DFT results

When an In atom (bonded to 5 O; 3.73 Å from the defect) at interstitial H (charge +1; as a hydroxyl; nearest metals Ga at 2.4 Å, In at 2.7 Å, Zn at 2.9 Å, In at 2.9 Å and Zn at 3.2 Å) in underdense amorphous InGaZnO4 of density 4.75 g/cm³ is calculated with HSE06 on r²SCAN geometries (remark: such values missed their lab check, which had only other elements; a learned potential made the glass), the QCC C_Q for In-115 is 247 MHz.